At the r2SCAN molecular dynamics level, the recoil ejection of Si from the surface of reconstructed adsorbate-free β-Si3N4(0001) (cell 1.50 nm², 0 K, Si lying 0.66 Å below the highest atom (3 Si-N bonds to the surface) recoiling with 19.74 eV at 25° from the outward normal, azimuth random and open, single trajectory) shows a gain in potential energy (at 5.54 fs) of 2.41 eV, a gain in potential energy (at 10.6 fs) of 3.21 eV, a gain in potential energy (at 15.83 fs) of 4.56 eV, a gain in potential energy (at 21.36 fs) of 6.11 eV, a gain in potential energy (at 27.48 fs) of 8.23 eV and a gain in potential energy (at 34.59 fs) of 10.22 eV.